{"formula": "substrate-free HfO2 film 8 cation layers thick, cut parallel to the (112) plane of the tetragonal P42/nmc crystal", "case": "indexed on a 3.6 × 3.6 × 5.2 Å cell, with 1 NH3 taken up on each face per 36 Å² cell", "xc": "r2SCAN+rVV10", "remark": "not checked against measurements; it may have no barrier to the lower form; sensitive to the arrangement of H; only metastable", "absolute vacuum-level difference between the two surfaces [eV]": 0.01, "change in ionization potential relative to the bare film (from the bulk VBM, averaged over both surfaces) [eV]": 1.16}